atomic Cu adsorbed on Al-terminated θ-CuAl2(001) precovered with 15.7 Al per nm², 1.46 nm² cell by rev-vdW-DF2 (remark: the surface itself rearranges; an adsorbed state may be short-lived) → net Bader charge of the adsorbate -1.47 e, work function shift upon adsorption 0.02 eV, ω_max of the adsorbate (harmonic) 162 1/cm
bare Ru(0001), reaction Hf(NMe2)4 → Hf(NMe2)3* + NMe2* (Hf(NMe2)4 = tetrakis(dimethylamido)hafnium) at a full inhibitor layer of chlorotrimethylsilane (bound by SiMe3Cl → SiC3H8Cl* + ½ H2; 1.9 per nm²), 1.57 nm² cell by r²SCAN+rVV10 (remark: an unconfirmed saddle; other bonds change too; the inhibitors move aside, over an unknown barrier) → length of the reacting Hf–N bond in the transition-state structure 2.68 Å, length of the reacting Hf–Ru bond in the transition-state structure 3.20 Å, length of the reacting N–Ru bond in the transition-state structure 2.17 Å
iridium monosilicide (IrSi) (No. 62), freestanding 0.59-nm-diameter nanowire oriented along the [001] direction, 12 atoms per repeat, as Ir6Si6 by r2SCAN meta-GGA → fraction of bulk bonds broken in the ideal cut (bond cutoff 2.89 Å) 42 %, proportion of under-coordinated atoms in the unrelaxed, as-cut geometry 92 %
wurtzite-structure GaN with 16.7% of its cation sites occupied by B, (0001) film at +1% biaxial strain, one quasi-random Ga40B8N48 cell by r²SCAN+rVV10 (remark: not checked against measurements; linear only in small fields) → κ_⊥ (static, perpendicular to c, fixed strain) 10.67, static dielectric constant along c at fixed strain 13.85
Si(100)-(2×1), with one H on each dimer atom, reaction Si-H* + SiH4 → Si-SiH3* + H2, 1.18 nm² cell by ωB97M-V//r²SCAN+rVV10 (remark: not checked against measurements) → energy of the adsorbed products relative to the separated reactants -0.14 eV, overall energy change of reaction from isolated reactants to isolated products -0.09 eV, E_des of the gaseous product 0.05 eV
(0001)-oriented α-Al2O3 with its surface hydroxylated to 15.3 bridging OH per nm², Hf atom (in Br3Hf; bonded to 3 Br, and to 3 O of the surface) of the adsorbed product of the step O-H* + HfBr4 → O-HfBr3* + HBr, coverage 0.73 per nm² by PBEsol ΔSCF on r²SCAN+rVV10 geometries (remark: not checked against measurements; the product may have lower forms; less sure for a transition metal in a compound) → Hf 4f7/2 CLS relative to Hf coordinated to 4 Br in an isolated HfBr4 molecule -2.88 eV
wurtzite-structure AlN with 8.33% of its cation sites occupied by In, (0001) film at -1% biaxial strain, one quasi-random Al44In4N48 cell by r2SCAN meta-GGA (remark: the same calculation in r2SCAN+rVV10 missed its lab check) → high-frequency relative permittivity ε_∞ perpendicular to c 4.34, ion-clamped dielectric constant parallel to c 4.56
gas-phase reaction Si(NEt2)(OMe)3 → SiH(OMe)3 + EtN=CHMe by PBE0-D3(BJ) → modulus of the imaginary harmonic frequency of the transition structure 562 1/cm, r‡(C···H), breaking 1.889 Å, r‡(Si···N), breaking 1.917 Å, interatomic distance between silicon and hydrogen in the transition state, for the bond that forms 1.643 Å